Simulation summary

Crystal, Symmetry, Theory, Electron band mass [mₑ]
Cl6 K1 Na2 Tl3, C2/m, r²SCAN+rVV10, 0.94
Al1 Se2, C2/m, r²SCAN+rVV10, 0.33
Cm₅Tc₂O₁₂, C2/m, DFT (r2SCAN), 32.00
chervetite (Pb₂V₂O₇), -, DFT (r2SCAN), 5.30
C₁₃H₁₁BrO₂S, P1̄, r²SCAN+rVV10, 4.50
Ag2 O4 S1, I4̄2m, DFT (r2SCAN), 0.50
Zn2In2S5, R3m, r²SCAN+rVV10, 0.19
Ca3VCl8, R-3m, r²SCAN+U+rVV10, 2.30
Ag1 Fe2 S3, P2₁/c, DFT (r2SCAN), 2.90
C12H10O4S2, P-1, r²SCAN+rVV10, 3.60
Nb4Co5As5, I-4, DFT (r2SCAN), 2.10
La3 N11 Si6, P4bm, DFT (r2SCAN), 2.60